{"compound": "Ru4CuNi", "space_group": "P-3m1", "system": "1 + 1 superlattice", "method": "DFT-LDA", "density of states within about 0.4 eV of the Fermi level [states/eV per atom]": 1.163}
{"compound": "Eu2STe", "space_group": "P4/mmm", "method": "r2SCAN+rVV10", "density of states within about 0.4 eV of the Fermi level [states/eV per atom]": 0.732, "spin polarisation near the Fermi level [%]": 82.21, "largest spin moment on one atom [μB]": 6.526}
{"compound": "FeCo2BSn", "space_group": "P4/mmm", "method": "DFT (r2SCAN)", "density of states within about 0.4 eV of the Fermi level [states/eV per atom]": 0.626, "spin polarisation near the Fermi level [%]": -47.25, "largest spin moment on one atom [μB]": 2.253}
{"compound": "Hf2Ti2CN", "space_group": "I-4m2", "system": "1:1 superlattice", "method": "DFT (r2SCAN)", "density of states within about 0.4 eV of the Fermi level [states/eV per atom]": 0.480}
{"compound": "NbTaSi4", "space_group": "F222", "method": "DFT (PBE)", "density of states within about 0.4 eV of the Fermi level [states/eV per atom]": 0.316}
{"compound": "Zr2TaTiSi4", "space_group": "Pm", "system": "2:2 superlattice", "method": "DFT (PBE)", "density of states within about 0.4 eV of the Fermi level [states/eV per atom]": 0.415}
{"compound": "LaRhAs", "space_group": "I41md", "method": "DFT (PBEsol)", "density of states within about 0.4 eV of the Fermi level [states/eV per atom]": 0.583}
{"compound": "HfMoCN", "space_group": "P-3m1", "system": "4:4 superlattice", "method": "optB88-vdW", "density of states within about 0.4 eV of the Fermi level [states/eV per atom]": 0.550}